DFT results

At the HSE06+D3(BJ) level, an O dangling bond (backed by two Hf) with added H near the interface of amorphous HfO2 on monolayer WSe2 (1.5 Å into the amorphous HfO2 from interface 1) (remark: one site in one model; a lower structure may be missing; not checked against measurements) shows a binding energy (positive if bound) relative to interstitial H 5.3 Å into the amorphous HfO2 (Fermi level at the VBM of monolayer WSe2) of 0.98 eV, a binding energy (positive if bound) relative to interstitial H 5.3 Å into the amorphous HfO2 (Fermi level at mid-gap of monolayer WSe2) of 0.98 eV and a binding energy (positive if bound) relative to interstitial H 5.3 Å into the amorphous HfO2 (Fermi level at the CBM of monolayer WSe2) of 0.51 eV.